Calculated properties

| crystal | symmetry | system | theory | remark | result |
|---|---|---|---|---|---|
| vacancy-compensated Gd-doped Hf0.75Zr0.25O2 (monoclinic, P21/c) with 12.5% Gd on cation sites and 3.12% vacancies on O sites | - | relaxed lattice parameters and positions (zero stress), one Hf21Zr7Gd4O62 SQS, no configurational averaging | r2SCAN+rVV10 | - | mean Bader charge on Gd atoms 2.20 e; mean Bader charge on Hf atoms 2.72 e; mean Bader charge on Zr atoms 2.67 e; mean Bader charge on O atoms -1.36 e |
| In-Ga-Zn oxide (amorphous, 3:2:1 metal atomic ratio) | - | O atom (bonded to 3 In and 1 Ga at 1.92 to 2.37 Å), sample 3, generated by quenching, no defect introduced | HSE06 on r2SCAN geometries | such values missed their lab check; a learned potential made the glass; the sign means little, as η is near 1 | oxygen-17 quadrupolar coupling C_Q -2.03 MHz |
| perovskite KTaO3 with 6 Nb for Ta in 8 formula units | - | one quasi-random cell, stress-free, space group Cm | r2SCAN+rVV10 | not checked against measurements; one mode may be slightly unstable | CN_eff(Nb) 5.5; largest Nb displacement magnitude u_max from ideal positions 0.17 Å; mean Ta–X distance (X = bonded atom) 1.990 Å; minimum Ta bond distance d_min 1.936 Å; CN_eff(Ta) 5.8; largest Ta displacement magnitude u_max from ideal positions 0.10 Å |
| the reaction CH3N(CH2)CH3* → CH3N(CH2)CH2* + H* on Al-terminated NiAl(100) | - | - | RPBE//rev-vdW-DF2 | - | activation energy from the adsorbed reactant 1.24 eV |
| amorphous oxide of In and Zn in the atomic ratio 1:5 | - | O atom (bonded to 2 In and 2 Zn; 3.27 Å from the defect) at an O vacancy holding one H (charge -1; as H on metal; the missing O was bonded to 4 Zn; nearest metals Zn at 1.7 Å, Zn at 1.8 Å, Zn at 1.9 Å, Zn at 2.1 Å and Zn at 3.2 Å) | LAK on r2SCAN geometries | such values missed their lab check; a learned potential made the glass; it may ionize in a larger cell; metals trap two of the electrons, and in HSE06 such forms are almost never as stable as charge +1; the sign means little, as η is near 1 | oxygen-17 quadrupolar coupling C_Q 2.44 MHz |
| the second transition state in the aqueous cleavage of the Si-H bond of SiH-H on an edge of a ten-atom cage cut from silicon and capped with H, as on a (100) face (a cluster model of silicon) by NH2O⁻ | - | 3 further explicit waters, etchant at 1 mol/L, associative path; at this point: Si-H breaks and H transfer | B3LYP-D4/C-PCM | - | length of the Si–H bond to the leaving group 2.128 Å; imaginary-mode frequency ν_i (magnitude) 540 cm-1 |
| the reaction Hf(N(CH3)2)3Cp(NH)* → Hf(HN(CH3)2)(N(CH3)2)2CpN* on Hf/N-terminated HfN(100) | - | - | r2SCAN+rVV10//rev-vdW-DF2 | this method puts whole depositions too far uphill | reaction energy for separately adsorbed reactants and products 1.00 eV |
| amorphous HfO2 with a surface OH density of 6.7 nm⁻² | - | band of the O-H stretch of weakly hydrogen-bonded OH bonded to two Hf (one mode per cell) at the reacting site after the step O-H* + O-HfCl3* → (O)2HfCl2* + HCl (earlier: HfCl4 binds at O-H and loses Cl as HCl), 1.2 nm² surface cell | r2SCAN+rVV10 | such values missed their lab check in r2SCAN+rVV10; one small patch, and a learned potential made the glass; the product may have lower forms | vibrational frequency in the harmonic approximation 3638 cm-1; harmonic wavenumber with deuterium substituted for hydrogen 2648 cm-1 |
| thermal ALD of Co on Co(0001) from CoCp(CO)2, then O3 | - | doses: 10 Pa for 2 s then 100 Pa for 10 s, with 5 s purges | a mean-field microkinetic model on rev-vdW-DF2 (worse than guessing on published processes) | this model missed its lab check; the growth of metal is probably false, as such processes give oxides; may miss an oxide, with no Hubbard U; the model has no sink for the precursor's carbon, so any that stays limits growth; no sign that the precursor is stable; rests on which adsorbates are assumed to crowd each other; the precursor may go on decomposing, so the real window may end far lower; the film may be impure | ALD process window, max. temperature (50–400 °C scanned) 400 °C |
| surface reaction SiClCH2CHCH2_ads → SiCH2CHCH2_ads + Cl_ads on NiSi(010) terminated by both Ni and Si atoms (axis convention b < a < c) | - | - | optB88-vdW//rev-vdW-DF2 | the same calculation in rev-vdW-DF2 missed its lab check | activation energy from the adsorbed reactant 0.34 eV |
| amorphous oxide of Ga and Zn in the atomic ratio 5:1 | - | Ga atom (bonded to 4 O at 1.82 to 1.91 Å) (the higher in coupling of 2 such), sample 3, generated by quenching, no defect introduced | HSE06 on r2SCAN geometries | such values missed their lab check; a learned potential made the glass | ⁷¹Ga quadrupolar coupling constant C_Q 19.4 MHz |
| c-Si | - | defect pair of Au on a lattice site and Ga on a lattice site, charge -1, spin 1/2, about Cs symmetry, nucleus: Si with 4 Si at 2.35 to 2.37 Å, 2.36 Å from the atom with the most spin, mean of 2 alike | HSE06 | the isotropic part lacks core polarization | ²⁹Si HFC A_xx (principal value of smallest magnitude) -12.8 MHz; ²⁹Si principal hyperfine coupling constant (intermediate in magnitude) -14.2 MHz; ²⁹Si A-tensor eigenvalue of greatest magnitude -25.0 MHz |
| thermal ALD of TiSi on Si-terminated TiSi(210) (axes b < c < a) from Ti(CH3)2Cp2, then Si2Cl6, then H2 | - | doses: 10 Pa for 2 s then 100 Pa for 10 s then 100 Pa for 10 s, with 5 s purges | a mean-field microkinetic model on RPBE//rev-vdW-DF2 (worse than guessing on published processes) | this model missed its lab check; growth from the precursor alone may be false; the model has no sink for the precursor's carbon, so any that stays limits growth; some by-products' volatility is assumed; no growth of TiSi; that may be false, as this functional puts deposition too far uphill | net GPC (Si, 400 °C) 0.00 atoms/nm²; net GPC (Ti, 400 °C) 0.00 atoms/nm² |
| N2H4 adsorbed on Ru(0001) precovered with 2.9 tmm per nm² | - | 1.02 nm² cell, tmm: trimethylenemethane | r2SCAN+rVV10//rev-vdW-DF2 | the same calculation in rev-vdW-DF2 missed its lab check on clean surfaces | adsorption energy E_ads (negative = bound) -0.90 eV; E_ads − E_ads(clean surface), positive if weaker 1.01 eV |
| the reaction TiCpCl3(g) + 7 SiH3Cl(g) → TiSi2(s) + CpH(g) + 5 SiCl2(g) + 10 H2(g) | - | - | CCSD(T) with measured sublimation enthalpies and rev-vdW-DF2's formation energy of the solid | - | ΔH_r at 298 K 7.44 eV |
| alpha-Al2O3 | - | defect pair of a Si-on-Al substitution and an Y-on-Al substitution, charge 0, spin 1/2, about C3 symmetry, nucleus: O with 1 Si at 1.71 Å and 3 Al at 1.90 to 2.11 Å, 1.71 Å from the atom with the most spin, mean of 3 alike | PBEsol on HSE06 geometries | this charge is never the stable one; the sign means little, as η is near 1 | ¹⁷O quadrupolar coupling constant C_Q -3.09 MHz |
| cubic Mo | Im-3m, no. 229 | isolated [110] wire in vacuum, 0.42 nm in diameter,, 4-atom repeat unit, axial transport at 300 K | RPBE on rescaled r2SCAN geometries | not checked against measurements | ballistic quantum conductance at ΔE_F = -0.2 eV 3.99 G₀; ballistic quantum conductance at ΔE_F = -0.1 eV 4.00 G₀; ballistic quantum conductance at ΔE_F = +0.1 eV 4.35 G₀; ballistic quantum conductance at ΔE_F = +0.2 eV 4.74 G₀ |
| CH2CH2I* on Rh(111) at an acac precoverage of 1.9 nm⁻² | - | 1.57 nm² cell, acac: acetylacetonate | RPBE//rev-vdW-DF2 | the same calculation in rev-vdW-DF2 missed its lab check on clean surfaces; an adsorbed state may be short-lived | formation energy referenced to gas-phase CH4, HI and H2 2.55 eV |
| amorphous oxide of Ga and Zn in the atomic ratio 1:2 | - | Zn atom (bonded to 5 O; 2.35 Å from the defect) at interstitial H (charge -1; as a hydroxyl; nearest metals Zn at 2.2 Å, Zn at 2.4 Å, Zn at 2.4 Å, Zn at 2.4 Å and Zn at 2.7 Å) | LAK on r2SCAN geometries | such values missed their lab check; a learned potential made the glass; metals trap two of the electrons, and in HSE06 such forms are almost never as stable as charge +1; includes a lasting rearrangement of the glass | QCC C_Q for Zn-67 -17.2 MHz |
| hexagonal GaN | - | defect pair of an As-on-N substitution and a Mn-on-Ga substitution, charge +1, spin 3/2, about Cs symmetry, nucleus: Mn with 3 N at 1.89 to 1.90 Å and 1 As at 2.28 Å, part of the defect and with the most spin | PBEsol on HSE06 geometries | transition-metal guests' couplings missed their lab check; the orbital term is left out, and may be large | ⁵⁵Mn isotropic hyperfine coupling constant -71.2 MHz; ⁵⁵Mn dipolar HFC constant (A∥ − A_iso)/2 -7.56 MHz |
| breaking of the B–F bond of [BF3-F]⁻(aq) by a water molecule with the aid of HF | - | microsolvated by 3 additional H2O, c(etchant) = 1 mol/L, direct path without an adduct | DLPNO-CCSD(T)/CBS//B3LYP-D4 plus ωB97M-V/SMD solvation | this method missed its lab check | activation free energy at 25 °C (largest rise from the reactants or any earlier minimum) 144.6 kJ mol⁻¹; common logarithm of the transition-state theory (TST) rate per bond per second in 1 molar etchant at 25 °C -12.5 |
| In-Ga-Zn oxide (amorphous, 3:1:1 metal atomic ratio) | - | In atom (with a share of the trapped electrons; neighbours O at 2.14, 2.18, 2.22 and 2.23 Å; nearest metal Ga at 2.60 Å; 2.26 Å from the defect) at an O vacancy holding one H (charge -1; as H on metal; the missing O was bonded to 3 In and 1 Zn; nearest metals In at 2.0 Å, Zn at 2.2 Å, In at 2.3 Å, In at 2.3 Å and Ga at 3.0 Å) | LAK on r2SCAN geometries | such values missed their lab check, which had only other elements; a learned potential made the glass; it may ionize in a larger cell; metals trap two of the electrons, and in HSE06 such forms are almost never as stable as charge +1; includes a lasting rearrangement of the glass | quadrupole coupling constant C_Q of ¹¹⁵In -256 MHz; η (EFG) 0.12 |
| cubic diamond (C) | - | defect pair of Sn on a lattice site and a H interstitial, almost C_3v-symmetric defect with charge +1 | HSE06 at r2SCAN's lattice | - | d(H–C) at the defect 1.038 Å |
| V_O–2F complex near the interface of m-HfO2(001) on a-SiO2 | - | at a depth of 0.8 Å in monoclinic HfO2 from interface 2 | HSE06 | one site in one model; shallow levels aren't counted | stable charge across the gap of monoclinic HfO2 0.00 e |